HSE06 gives Li substituting for Au in ZrAuAl2 (space group P4/mmm) (1 in 8) a density of states N(E) averaged over approximately E_F ± 0.4 eV of 0.335 states/eV per atom.
WC gives Ni substituting for Ag (Ni_Ag) in α′-Ag3In (space group Pm-3m, cubic) (16.7% Ni substitution) a density of states N(E) averaged over approximately E_F ± 0.4 eV of 0.396 states/eV per atom.
r2SCAN+D3(BJ)-ATM predicts that Ru5Al6 (space group C2/m, monoclinic) has a density of states N(E) averaged over approximately E_F ± 0.4 eV of 0.668 states/eV per atom.
r2SCAN-L predicts that Au2Ag5Al (space group Pbam, orthorhombic) has a density of states N(E) averaged over approximately E_F ± 0.4 eV of 0.283 states/eV per atom.